| formula | space group | theory | remark | result | lab value |
|---|---|---|---|---|---|
| CaCrGdO4 | Aem2 | r²SCAN | - | largest atom-resolved magnetic moment 6.82 Bohr magnetons; volume magnetization μ_0M 0.00 T; FM stabilisation energy against the most favourable competing order -52 meV per magnetic atom | - |
| F6PtTi | R-3 | r²SCAN | - | largest atom-resolved magnetic moment 1.33 Bohr magnetons; volume magnetization μ_0M 0.00 T; FM stabilisation energy against the most favourable competing order -13.5 meV per magnetic atom | - |
| Co5Mn8Pd3 | Pm-3m | r²SCAN | the magnetic order is undecided | largest atom-resolved magnetic moment 3.53 Bohr magnetons; volume magnetization μ_0M 2.03 T; magnitude of the spin polarization at the Fermi level 36 %; FM stabilisation energy against the most favourable competing order 1 meV per magnetic atom | - |
| Ba2O6OsSc | P4/mmm | r²SCAN | - | largest atom-resolved magnetic moment 1.21 Bohr magnetons; volume magnetization μ_0M 0.00 T; FM stabilisation energy against the most favourable competing order -188.5 meV per magnetic atom | - |
| GdNiIn | P-62m | r²SCAN | - | largest atom-resolved magnetic moment 7.15 Bohr magnetons; volume magnetization μ_0M 1.42 T; magnitude of the spin polarization at the Fermi level 4 %; FM stabilisation energy against the most favourable competing order 17 meV per magnetic atom | - |
| NaPdF4 | P21/c | PBE | - | largest atom-resolved magnetic moment 0.13 Bohr magnetons; volume magnetization μ_0M 0.00 T; magnitude of the spin polarization at the Fermi level 0.0 % | - |
| La3Re2O10 | C2/m | PBE | - | largest atom-resolved magnetic moment 0.15 Bohr magnetons; volume magnetization μ_0M 0.00 T; FM stabilisation energy against the most favourable competing order -1 meV per magnetic atom | - |
| Na2CuFeO4 | P21/m | r2SCAN+U | - | largest atom-resolved magnetic moment 4.00 Bohr magnetons; volume magnetization μ_0M 0.00 T; FM stabilisation energy against the most favourable competing order -5 meV per magnetic atom | - |
| FeGa2O4 | I41/amd | r2SCAN+U+rVV10 | - | largest atom-resolved magnetic moment 3.33 Bohr magnetons; volume magnetization μ_0M 0.00 T; FM stabilisation energy against the most favourable competing order -14 meV per magnetic atom | - |
| Cr2Li5O7 | C2/c | r2SCAN+U+rVV10 | - | largest atom-resolved magnetic moment 1.64 Bohr magnetons; volume magnetization μ_0M 0.00 T; FM stabilisation energy against the most favourable competing order -2 meV per magnetic atom | - |
| Br6Cs2Mo | I4/mmm | r2SCAN+rVV10 | - | largest atom-resolved magnetic moment 1.47 Bohr magnetons; volume magnetization μ_0M 0.00 T; FM stabilisation energy against the most favourable competing order -7 meV per magnetic atom | - |
| Mn2Co4GaSn | P4/mmm | r²SCAN | - | largest atom-resolved magnetic moment 3.35 Bohr magnetons; volume magnetization μ_0M 1.15 T; magnitude of the spin polarization at the Fermi level 10 %; FM stabilisation energy against the most favourable competing order 50 meV per magnetic atom | - |
| SnTi2Zr | P42/mmc | r²SCAN | - | largest atom-resolved magnetic moment 0.94 Bohr magnetons; volume magnetization μ_0M 0.00 T; magnitude of the spin polarization at the Fermi level 0.0 %; FM stabilisation energy against the most favourable competing order -20 meV per magnetic atom | - |
| Pa2Ru3Os2B4 | Fmmm | r²SCAN | the magnetic order is undecided | largest atom-resolved magnetic moment 0.43 Bohr magnetons; volume magnetization μ_0M 0.00 T; magnitude of the spin polarization at the Fermi level 0.0 %; FM stabilisation energy against the most favourable competing order -0.4 meV per magnetic atom | - |
| Au4IrO4 | I4/m | r²SCAN | - | largest atom-resolved magnetic moment 0.94 Bohr magnetons; volume magnetization μ_0M 0.00 T; magnitude of the spin polarization at the Fermi level 0.0 %; FM stabilisation energy against the most favourable competing order -71.6 meV per magnetic atom | - |
| Cs4IrO4 | C2/m | r²SCAN | - | largest atom-resolved magnetic moment 1.17 Bohr magnetons; volume magnetization μ_0M 0.00 T; FM stabilisation energy against the most favourable competing order -4 meV per magnetic atom | - |
| B2CMn2Mo | Cmmm | PBE | - | largest atom-resolved magnetic moment 1.25 Bohr magnetons; volume magnetization μ_0M 0.00 T; magnitude of the spin polarization at the Fermi level 0.0 %; FM stabilisation energy against the most favourable competing order -17 meV per magnetic atom | - |
| double perovskite BaCo2O5Y | Pmma | r²SCAN | - | largest atom-resolved magnetic moment 2.53 Bohr magnetons; volume magnetization μ_0M 0.00 T; FM stabilisation energy against the most favourable competing order -169 meV per magnetic atom | - |
| AgCs3FeO4 | C2/c | r²SCAN | - | largest atom-resolved magnetic moment 3.61 Bohr magnetons; volume magnetization μ_0M 0.00 T; FM stabilisation energy against the most favourable competing order -3 meV per magnetic atom | - |
| CoNSr | P42/mmc | r²SCAN | - | largest atom-resolved magnetic moment 1.44 Bohr magnetons; volume magnetization μ_0M 0.00 T; magnitude of the spin polarization at the Fermi level 0.0 %; FM stabilisation energy against the most favourable competing order -303.1 meV per magnetic atom | - |
| CoO2Rb | I-42d | HSE06 | - | largest atom-resolved magnetic moment 2.83 Bohr magnetons; volume magnetization μ_0M 0.00 T; FM stabilisation energy against the most favourable competing order -301 meV per magnetic atom | - |
| AuCoSb2 | P-3m1 | r²SCAN | the magnetic order is undecided | largest atom-resolved magnetic moment 0.63 Bohr magnetons; volume magnetization μ_0M 0.09 T; magnitude of the spin polarization at the Fermi level 12 %; FM stabilisation energy against the most favourable competing order 3 meV per magnetic atom | - |
| Cu3La4O12Re | P63/mmc | r²SCAN | the magnetic order is undecided | largest atom-resolved magnetic moment 0.45 Bohr magnetons; volume magnetization μ_0M 0.08 T; magnitude of the spin polarization at the Fermi level 20 %; FM stabilisation energy against the most favourable competing order 0.0 meV per magnetic atom | - |
| CrMnO4 | Cmcm | PBE+U | - | largest atom-resolved magnetic moment 4.17 Bohr magnetons; volume magnetization μ_0M 0.00 T; FM stabilisation energy against the most favourable competing order -1 meV per magnetic atom | Mn0.5Cr0.5O2 (alloy, orthorhombically distorted rutile, CaCl2 type, Pnnm): saturation moment per atom 0.107 μB |
| EuLi5PbSn | P4/mmm | r²SCAN | - | largest atom-resolved magnetic moment 6.85 Bohr magnetons; volume magnetization μ_0M 0.00 T; magnitude of the spin polarization at the Fermi level 0.0 %; FM stabilisation energy against the most favourable competing order -40 meV per magnetic atom | - |
| B2GdW | Pmmn | r²SCAN | - | largest atom-resolved magnetic moment 7.04 Bohr magnetons; volume magnetization μ_0M 0.00 T; magnitude of the spin polarization at the Fermi level 0.0 %; FM stabilisation energy against the most favourable competing order -3 meV per magnetic atom | - |
| FeHO5Se | Cc | r2SCAN+U | - | largest atom-resolved magnetic moment 4.02 Bohr magnetons; volume magnetization μ_0M 0.00 T; FM stabilisation energy against the most favourable competing order -74.1 meV per magnetic atom | - |
| NaO8V4 | Cm | r2SCAN+U | - | largest atom-resolved magnetic moment 1.31 Bohr magnetons; volume magnetization μ_0M 0.41 T; FM stabilisation energy against the most favourable competing order 3 meV per magnetic atom | - |
| Sr9FeO10 | C2/m | r2SCAN+U | - | largest atom-resolved magnetic moment 3.10 Bohr magnetons; volume magnetization μ_0M 0.00 T; FM stabilisation energy against the most favourable competing order -16 meV per magnetic atom | - |
| LaPuSn | I4/mmm | PBE | - | largest atom-resolved magnetic moment 5.48 Bohr magnetons; volume magnetization μ_0M 0.77 T; magnitude of the spin polarization at the Fermi level 56 %; FM stabilisation energy against the most favourable competing order 4 meV per magnetic atom | - |
| EuGeHIn | P3m1 | r²SCAN | - | largest atom-resolved magnetic moment 6.74 Bohr magnetons; volume magnetization μ_0M 0.98 T; magnitude of the spin polarization at the Fermi level 85 %; FM stabilisation energy against the most favourable competing order 5 meV per magnetic atom | - |
| CdF4Fe | I41/amd | r2SCAN+U | - | largest atom-resolved magnetic moment 3.34 Bohr magnetons; volume magnetization μ_0M 0.00 T; FM stabilisation energy against the most favourable competing order -3 meV per magnetic atom | - |